Simulation summary

O vacancy with added NH near the interface of HfO2/SiO2 on Si(001) (model 2), 0.0 Å into the Si from interface 1, the upper (001) face of Si against SiO2
functional: HSE06
remark: one site in one model
net spin polarization N↑ − N↓ in charge state 0: 0.00 Bohr magnetons

reaction TaH(NH2)Cp2* → TaHCp2* + NH2* on N-terminated ε-TaN(10-11)
functional: RPBE//rev-vdW-DF2
remark: an adsorbate's ring lies on the surface, and has nearly left its metal
activation barrier relative to the adsorbed reactant: 0.51 eV

NiSi (space group Pnma, #62), bismuth replacing nickel (Bi(Ni))
functional: r2SCAN
net Bader charge of bismuth: 0.11 e
local magnetic moment on Bi: 0 Bohr magnetons
defect relaxation volume: 24.0 Å^3
minimum Bi-Si distance: 2.62 Å
minimum Bi-Ni distance: 2.67 Å

clean In₀.₅Ga₀.₅As(110) surface, surface Ga atom (bonded to 3 As, and to N of the adsorbate; 0.6 Å below the adsorbate-free surface's top heavy atom) beside intact adsorbed NH3, coverage 0.69 per nm²
functional: HSE06 ΔSCF on r²SCAN+rVV10 geometries
remark: its lab check passed, but had no case like this; the alloy is an ordered stand-in; its calibration, in a metal, may not carry over
Ga 2p3/2 BE (vs. E_vac of the adsorbate-free surface, one-point calibration to experiment): 1121.85 eV

hydroxylated monoclinic HfO₂(1̄11) surface (2.3 terminal OH/nm², 2.3 bridging OH/nm²), surface Hf atom (bonded to 6 O, and to O of the adsorbate; 2.0 Å below the adsorbate-free surface's top heavy atom) beside reacted COS (turned into CHO2S (with OH from the slab, on Hf)), coverage 0.76 per nm²
functional: r²SCAN+rVV10
remark: other products may be lower
d_min(Hf–O): 2.07 Å
longest Hf–O bond: 2.20 Å
bond length between surface Hf and adsorbate O: 2.21 Å

the reaction Rh(CH2CHCHCH2)(Cp)* → Rh(Cp)* + CH2CHCHCH2* on Rh(211) precovered with 7.9 NH per nm², 1.78 nm² cell
functional: harmonic transition-state theory on RPBE//rev-vdW-DF2
remark: may be too fast, as any rise to the separated fragments isn't counted; the reactant is unbound in this method, so this means little
log10 kf(200 °C) in s⁻¹: -9.1
log10 kf(300 °C) in s⁻¹: -5.4
log10 kf(400 °C) in s⁻¹: -2.9

HfSiO₄ (space group I4₁/amd, #141), titanium replacing hafnium neighboring phosphorus replacing silicon (Ti(Hf)–P(Si)), charge 0, spin 1/2, about C2v symmetry, nucleus: O with 1 Si at 1.63 Å, 1 Ti at 2.09 Å and 1 Hf at 2.21 Å, 2.09 Å from the atom with the most spin, mean of 2 alike
functional: DD-PBE0 on HSE06 geometries
remark: the sign means little, as η is near 1
nuclear quadrupole coupling constant of ¹⁷O: -2.82 MHz

the product complex of the gas-phase protolysis Ni(CH2CHCH2)Cp + (CH3)3CNH2 → Ni((CH3)3CNH)Cp + CH3CHCH2, singlet
functional: PW6B95-D3(BJ)//ωB97X-D3(BJ)
remark: not checked against measurements
ΔH_298 with respect to the isolated reactants: 34.5 kJ/mol

bare tetragonal SrTiO3(001), SrO-ended, ordered monolayer of the alcohol C10H5F17O (R-OH → RO* + H*, R = 1H,1H,2H,2H-perfluorodecyl, H* on a surface anion), 3.3 molecules per nm², 1 per cell
functional: BEEF-vdW on rev-vdW-DF2 geometries
remark: not checked against measurements
ΔE_rxn per molecule (vs uncoated surface + gas, negative if favourable): -1.95 eV

NH3 adsorbed on Ir(211) precovered with 1.6 (MeCp) per nm², 1.82 nm² cell
functional: rev-vdW-DF2
remark: this method missed its lab check on clean surfaces; the clean surface's cell may differ in width
change in adsorption energy relative to the clean surface (positive = weaker binding): 0.29 eV

Al₂O₃ layer on the (0001) surface of GaN, interstitial H (charge +1; 1.3 Å into the GaN from the interface at the Ga face (0001) of GaN; nearest its centre are H at 0.0 Å, N at 1.0 Å and Ga at 2.1 Å) in a stack
functional: PBEsol on HSE06 geometries
remark: atoms' shifts narrowly missed their lab check; one small model of the interface; the glass has partly ordered
change in initial-state N 1s binding energy caused by the defect at one atom 1.0 Å from its centre: 0.60 eV
change in initial-state Ga 2p binding energy caused by the defect at one atom 2.1 Å from its centre: 0.87 eV
change in initial-state Ga 2p binding energy caused by the defect at one atom 2.4 Å from its centre: 0.33 eV
defect-induced initial-state Ga 2p binding-energy shift for one atom 2.5 Å from the defect center (lower-valued of 2 site types at that distance): 0.32 eV
defect-induced Ga 2p core-level binding energy shift (initial-state approximation, single atom at 2.5 Å from the defect centre, higher-valued of 2 groups there): 0.38 eV
change in initial-state N 1s binding energy caused by the defect at one atom 2.5 Å from its centre: 0.45 eV

4H-SiC (space group P63mc), As on Si's site next to Cl on C's site, on the hexagonal site of C and the hexagonal site of Si, net spin 0 μB at charge 0 and 1 μB at charge -1
functional: r2SCAN
remark: a lower electronic state was found; depends on the cell's size; one charge would lose its carrier to a band; such energies were too low in their lab check
optical ionization energy (vertical) for electron detrapping from charge -1: 0.55 eV
vertical luminescence energy for valence-band hole capture, initial defect charge -1: 2.06 eV

reaction Ru(tmm)(CO)3(g) + 13/3 O2(g) → Ru(s) + 4 CO2(g) + 3 CO(g) + 7/3 H2(g) + 2/3 H2O(g), tmm: trimethylenemethane
functional: ωB97M-V with measured sublimation enthalpies
remark: this method missed its lab check
reaction enthalpy ΔH at T = 298 K: -17.41 eV

added Zn atom in a-ZrSiO₄, mean over cells' lowest sites
functional: DD-PBE0 on r²SCAN geometries
remark: not checked against measurements; a learned potential made the glass
(2+/0) defect level above the top of the valence band: 4.87 eV

Mo (space group Im-3m), randomly placed Hf atoms on Mo sites, 12.0 per 100 lattice sites
functional: PBEsol
minimum interatomic distance r_min for Hf-Hf pairs: 2.79 Å
minimum Hf–Mo nearest-neighbor distance: 2.69 Å
minimum interatomic distance r_min for Mo-Mo pairs: 2.60 Å

sapphire (Al₂O₃), interstitial ruthenium (Ruᵢ), charge +1, spin 1/2, about Ci symmetry, nucleus: Al with 6 O at 1.82 to 1.99 Å, 3.73 Å from the atom with the most spin, mean of 2 alike
functional: PBEsol on HSE06 geometries
remark: the isotropic part lacks core polarization
²⁷Al Fermi contact coupling A_iso: 15.2 MHz
axial part b of the aluminum-27 hyperfine interaction (A∥ = A_iso + 2b): 1.21 MHz

a-InZnO (In:Zn = 1:5), Zn atom (bonded to 4 O; 2.03 Å from the defect) at an O vacancy (charge +2; the missing O was bonded to 2 In and 2 Zn; nearest metals Zn at 2.0 Å, In at 2.4 Å, Zn at 2.6 Å, In at 2.9 Å and Zn at 3.3 Å)
functional: LAK on r²SCAN geometries
remark: such values missed their lab check; a learned potential made the glass
⁶⁷Zn quadrupole coupling constant (C_Q): 24.8 MHz

atomic fluorine occupying a subsurface interstice of cobalt/silicon-terminated CoSi₂(110), the most weakly bound atom of an adsorbed layer of 9.9 F atoms/nm² (8 per cell), with the others left on the surface, most stable site 2.15 to 4.3 Å deep
functional: rev-vdW-DF2
remark: the layer reconstructs the surface, and other reconstructions may be lower; a host atom moved far off its site
F height above the topmost atoms of the clean surface: -2.79 Å
shortest F–Si distance: 1.85 Å
shortest F–Co distance: 2.05 Å
nearest-neighbor F–F distance between this atom and the rest of the layer: 5.06 Å
Bader effective charge of F: -0.95 e

monoclinic ZrO₂ (space group P2₁/c, #14), interstitial hydrogen neighboring magnesium replacing zirconium (Hᵢ–Mg(Zr)), charge 0, spin 1/2, about C1 symmetry, nucleus: O with 1 H at 1.74 Å, 2 Zr at 2.07 to 2.12 Å and 1 Mg at 2.11 Å, 2.7 Å from the atom with the most spin
functional: HSE06
remark: this charge is never the stable one
integrated p spin density inside the atomic PAW sphere: 0.030 electrons

amorphous indium gallium zinc oxide with an atomic ratio of In:Ga:Zn = 1:2:1, O atom (bonded to 2 Ga and 1 Zn; 2.73 Å from the defect) at an O vacancy holding one H (charge -1; as H on metal; the missing O was bonded to 1 In, 1 Ga and 1 Zn; nearest metals Ga at 1.6 Å, Zn at 1.7 Å, In at 2.5 Å, Zn at 3.2 Å and Ga at 3.2 Å)
functional: r2SCAN
remark: such values missed their lab check; a learned potential made the glass; metals trap two of the electrons, and in HSE06 such forms are almost never as stable as charge +1; the sign means little, as η is near 1
¹⁷O NMR quadrupolar coupling parameter C_Q: -5.00 MHz
asymmetry parameter η of the electric field gradient tensor: 0.95

H₂O₂-induced Sn–N bond breaking without O–O dissociation at an oxidized tin nitride surface in water (cluster model: SnF₃-NHSn(OH)₃), 3 further explicit waters, etchant at 1 mol/L, a path on which the metal first binds the new group
functional: r²SCAN-D4/SMD//B3LYP-D4
remark: this method missed its lab check; includes the metal's uptake of water; the metal may hold too few waters; forms with a further bridge, which can be much lower, were left out
Gibbs free energy of the product complex relative to the separated reactants at 25 °C: -199.2 kJ/mol

Ru(0001)–amorphous SiO₂–Ru(0001) junction with O added at an areal density of 1.1 nm⁻², Nb on Si's site (2.5 Å into the amorphous SiO2 from the electrode's outer plane; nearest its centre are Nb at 0.0 Å, O at 1.8 Å and O at 1.9 Å) in a stack
functional: PBEsol on r²SCAN geometries
remark: atoms' shifts narrowly missed their lab check; one small model of the interface
change in initial-state Ru 3d binding energy caused by the defect at one atom 4.1 Å from its centre: 0.05 eV
change in initial-state O 1s binding energy caused by the defect at one atom 4.2 Å from its centre: 0.05 eV
change in initial-state O 1s binding energy caused by the defect at one atom 4.3 Å from its centre: 0.12 eV
change in initial-state Ru 3d binding energy caused by the defect at one atom 4.3 Å from its centre: -0.04 eV

zinc blende GaAs (space group F4̄3m, #216), oxygen replacing arsenic neighboring boron replacing gallium (O(As)–B(Ga)), charge 0, spin 1/2, about C3v symmetry, nucleus: Ga with 4 As at 2.45 to 2.46 Å, 6.51 Å from the atom with the most spin, mean of 3 alike
functional: HSE06
remark: this charge is never the stable one; the isotropic part lacks core polarization
principal value of A(⁶⁹Ga) closest to zero: 21.7 MHz
intermediate-magnitude principal value of the ⁶⁹Ga hyperfine tensor: 21.7 MHz
⁶⁹Ga principal hyperfine coupling constant (largest in magnitude): 23.3 MHz

ZnF2(101), reaction Zn(CH3)* + F* + CH4(g) → Zn(CH3)2* + HF(g) at a top Zn atom (originally bonded to 5 F), 1.32 nm² cell
functional: HSE06-D3(BJ)//r²SCAN+rVV10
remark: not checked against measurements; a state may be metastable
reaction energy for uptake of the ligand: 2.06 eV